Calculated properties

polar orthorhombic (Pca21) Hf0.5Zr0.5O2 with Y on 12.5% of the cation sites and Mo on 6.25% of the cation sites, stress-free, one quasi-random Hf13Zr13Y4Mo2O64 cell, uniform polarization reversal through the tetragonal structure | HSE06 on r2SCAN+rVV10 geometries (remark: not checked against measurements; the tetragonal structure is distorted) | polarisation switching barrier: 18.5 meV per formula unit
wurtzite AlN (P63mc), Be on Al's site next to Ti on Al's site, charge +1, spin 1/2, about Cs symmetry, nucleus: N with 4 Al at 1.89 Å, 2.89 Å from the atom with the most spin | r2SCAN on HSE06 geometries | ¹⁴N quadrupole coupling constant e²qQ/h: 0.26 MHz | Voronoi atomic spin population ρ: 0.050 electrons
carbon-doped oxide (SiCOH) with one CH3 per Si (amorphous Si22C22O33H66 model), one Kr atom, at one supercell's bottleneck, with a closest Kr–H contact of 2.78 Å and its centre 1.68 Å from the nearest atom of the empty host | rev-vdW-DF2 on r2SCAN+rVV10 geometries (remark: not checked against measurements; the glass is a bond-switching model; what the saddle joins is unconfirmed; the top is approximate, as no saddle converged) | permeation barrier (highest point on the lowest-barrier path through the glass, relative to the free gas): 0.46 eV | E_a for diffusion (highest transition state on the easiest route through the glass vs. the most stable site): 0.72 eV
Ge dangling bond (O_3≡Ge•) near the nitrided GeO2/Ge(001) interface, 5.1 Å into the amorphous GeO2 from interface 1, total charge 0, reaction: Ge• + H2O → Ge-OH + H | RPBE (remark: one path at one site in one model; the released atom ends up bonded, not free; not checked against measurements) | IS energy referenced to the separated reactants, neutral dangling bond and gas-phase H2O: 0.22 eV | energy of the transition state with respect to the neutral dangling bond plus free H2O: 1.95 eV | final-state energy relative to the isolated neutral dangling bond and gas-phase H2O: 0.56 eV
V_O–2Cl complex near the interface of a-Al2O3 on a-InGaZnO4, 0.2 Å into the a-InGaZnO4 from interface 1 | r2SCAN (remark: one site in one model; its depth differs with its charge; not checked against measurements) | E_b relative to 2 free Cl atoms (positive if bound), at fixed charge q = +1: 3.81 eV
H-saturated diamond(111) surface with each top C bearing one H, etch step (*C)3CH + Br(g) → (*C)3C• + HBr(g) (Br• taking H), 0.88 nm² surface cell | HSE06-D3(BJ)//r2SCAN+rVV10 with a CCSD(T) cluster correction (remark: not checked against measurements; without the halogen atom's spin-orbit coupling) | net reaction energy including product desorption, relative to the separated reactants: 0.66 eV
the aqueous cleavage of the Si-N bond of Si(OH)3-NHSiH3 (a cluster model of silicon nitride) by HF, no further explicit waters, etchant at 1 mol/L, associative path | ωB97M-V/SMD//B3LYP-D4 (remark: this method missed its lab check; the change with temperature is unreliable; ωB97M-V's Si-N barriers are far below those from measured etch rates) | Gibbs free energy barrier at 80 °C (largest rise from the reactants or any preceding minimum): 56.9 kJ mol⁻¹ | log₁₀(k_TST/s⁻¹) per bond (80 °C, [etchant] = 1 M): 4.4
SnO2:Mn (P42/mnm, 4.17% of the Sn sublattice, [Mn] = 1.1×10²¹ cm⁻³), periodically doped with neutral impurities, r2SCAN cell parameters from before doping, excluding SOC | HSE06 on r2SCAN geometries (remark: not checked against measurements) | calculated undoped host band gap: 2.828 eV | calculated energy gap change due to doping, between the band edges of host character: 0.035 eV | energy separation of filled and empty bands in the doped crystal at the calculated k-points: 2.834 eV